crystal	system	theory	remark	result
reaction N2H4* → 2 NH2* on Mo(110) precovered with 1.1 PhEt per nm²	1.75 nm² cell, PhEt: ethylbenzene	harmonic transition-state theory on optB88-vdW//rev-vdW-DF2	the same calculation in rev-vdW-DF2 missed its lab check on clean surfaces' barriers	decadic logarithm of the forward rate coefficient in s⁻¹ at 200 °C 11.5; decadic logarithm of the forward rate coefficient in s⁻¹ at 300 °C 11.8; decadic logarithm of the forward rate coefficient in s⁻¹ at 400 °C 12.1; log10 of the reverse rate constant in s⁻¹ at 300 °C, per site at unit coverages -13.3
the reaction SiH2OC(CH3)(CHC(CH3)(O))* → acac* + SiH2* on Si-terminated NiSi2(111)	acac: acetylacetonate	harmonic transition-state theory on r²SCAN+rVV10//rev-vdW-DF2	the same calculation in rev-vdW-DF2 missed its lab check on barriers	decadic logarithm of the forward rate coefficient in s⁻¹ at 200 °C 1.3; decadic logarithm of the forward rate coefficient in s⁻¹ at 300 °C 3.7; decadic logarithm of the forward rate coefficient in s⁻¹ at 400 °C 5.4; log10 of the reverse rate constant in s⁻¹ at 300 °C, per site at unit coverages 7.7
CC(O)CHCO(a) → CHC(C)O(a) + CO(a) on the rhodium (211) surface	-	harmonic transition-state theory on r²SCAN+rVV10//rev-vdW-DF2	the same calculation in rev-vdW-DF2 missed its lab check on barriers; the slab's lower magnetic state isn't used	decadic logarithm of the forward rate coefficient in s⁻¹ at 200 °C 8.0; decadic logarithm of the forward rate coefficient in s⁻¹ at 300 °C 9.1; decadic logarithm of the forward rate coefficient in s⁻¹ at 400 °C 9.9; log10 of the reverse rate constant in s⁻¹ at 300 °C, per site at unit coverages 0.4
*IrCl3 + *Zn → *IrCl2 + *ZnCl on Ir(111)	-	harmonic transition-state theory on optB88-vdW//rev-vdW-DF2	the same calculation in rev-vdW-DF2 missed its lab check on barriers; the saddle is only one stage's, and another may be higher; DFT didn't follow the whole path	200 °C forward rate constant per site at unit coverages, log10(k/s⁻¹) 12.1; 300 °C forward rate constant per site at unit coverages, log10(k/s⁻¹) 12.2; 400 °C forward rate constant per site at unit coverages, log10(k/s⁻¹) 12.2
the reaction CH2CHCH2O* → CHCHCH2O* + H* on Co(0001)	-	harmonic transition-state theory on rev-vdW-DF2	this method missed its lab check on barriers	decadic logarithm of the forward rate coefficient in s⁻¹ at 200 °C 8.5; decadic logarithm of the forward rate coefficient in s⁻¹ at 300 °C 9.4; decadic logarithm of the forward rate coefficient in s⁻¹ at 400 °C 9.9; log10 of the reverse rate constant in s⁻¹ at 300 °C, per site at unit coverages 8.9
Si(CH3)2(a) → SiCH3(a) + CH3(a) on the nickel (111) surface	-	harmonic transition-state theory on rev-vdW-DF2	this method missed its lab check on barriers	decadic logarithm of the forward rate coefficient in s⁻¹ at 200 °C 7.4; decadic logarithm of the forward rate coefficient in s⁻¹ at 300 °C 8.2; decadic logarithm of the forward rate coefficient in s⁻¹ at 400 °C 8.9; log10 of the reverse rate constant in s⁻¹ at 300 °C, per site at unit coverages 6.8
the reaction Al(CH3CH(CH2)CH3)F2* → Al(CH3CH(CH2)CH3)F* + F* on Al-terminated Al3Ta(110)	-	harmonic transition-state theory on optB88-vdW//rev-vdW-DF2	the same calculation in rev-vdW-DF2 missed its lab check on barriers	decadic logarithm of the forward rate coefficient in s⁻¹ at 200 °C 5.1; decadic logarithm of the forward rate coefficient in s⁻¹ at 300 °C 6.6; decadic logarithm of the forward rate coefficient in s⁻¹ at 400 °C 7.6; log10 of the reverse rate constant in s⁻¹ at 300 °C, per site at unit coverages 12.6; log10 of the reactive sticking probability at 300 °C 0.0
Ta(CH3OH)(CH3O)(NH)* → Ta(CH3O)(NH)* + CH3OH* on the N-terminated ε-TaN(10-11) surface	-	harmonic transition-state theory on rev-vdW-DF2	this method missed its lab check on barriers	decadic logarithm of the forward rate coefficient in s⁻¹ at 200 °C 7.7; decadic logarithm of the forward rate coefficient in s⁻¹ at 300 °C 8.8; decadic logarithm of the forward rate coefficient in s⁻¹ at 400 °C 9.6; log10 of the reverse rate constant in s⁻¹ at 300 °C, per site at unit coverages 4.4
CH3C(CH2)CH2(ads) → CH3C(CH)CH2(ads) + H(ads) on IrAl(110) with mixed Al/Ir termination	-	harmonic transition-state theory on RPBE//rev-vdW-DF2	-	decadic logarithm of the forward rate coefficient in s⁻¹ at 200 °C 7.6; decadic logarithm of the forward rate coefficient in s⁻¹ at 300 °C 8.6; decadic logarithm of the forward rate coefficient in s⁻¹ at 400 °C 9.3; log10 of the reverse rate constant in s⁻¹ at 300 °C, per site at unit coverages 7.1
reaction RuCp2* + H* → Ru(Cp)* + CpH* on Ru(0001) precovered with 7.5 H per nm²	slab cell with a surface area of 1.59 nm²	harmonic transition-state theory on optB88-vdW//rev-vdW-DF2	the same calculation in rev-vdW-DF2 missed its lab check on clean surfaces' barriers; the path may rise further; only an estimate, as no saddle converged; may be too fast, as any rise to the separated fragments isn't counted	200 °C forward rate constant per site at unit coverages, log10(k/s⁻¹) -7.5; 300 °C forward rate constant per site at unit coverages, log10(k/s⁻¹) -3.9; 400 °C forward rate constant per site at unit coverages, log10(k/s⁻¹) -1.4
HCHO* → HCO* + H* on the Si-terminated C54-TiSi2(111) surface	-	harmonic transition-state theory on RPBE//rev-vdW-DF2	-	decadic logarithm of the forward rate coefficient in s⁻¹ at 200 °C 3.2; decadic logarithm of the forward rate coefficient in s⁻¹ at 300 °C 5.0; decadic logarithm of the forward rate coefficient in s⁻¹ at 400 °C 6.2; log10 of the reverse rate constant in s⁻¹ at 300 °C, per site at unit coverages 7.1; log10 of the reactive sticking probability at 300 °C -6.1
Pt–O bond cleavage in adsorbed PtO on Pt(111), leaving Pt* and O*	-	harmonic transition-state theory on optB88-vdW//rev-vdW-DF2	the same calculation in rev-vdW-DF2 missed its lab check on barriers; the barrier may be far too high, as the path may not begin at the reactant's lowest pose	decadic logarithm of the forward rate coefficient in s⁻¹ at 200 °C 3.5; decadic logarithm of the forward rate coefficient in s⁻¹ at 300 °C 5.0; decadic logarithm of the forward rate coefficient in s⁻¹ at 400 °C 6.1; log10 of the reverse rate constant in s⁻¹ at 300 °C, per site at unit coverages 6.2